DFT results

With rev-vdW-DF2, we obtain for the band of the symmetric Mo-F stretch of F bonded to three Mo (one mode per cell) at the reacting site after the step WF6 → WF5* + F* on clean (110) surface of molybdenum (1.1 nm² cell) (remark: not checked against measurements; the product may have lower forms) an infrared intensity (per cell, field normal to the surface) of 1.9 km/mol.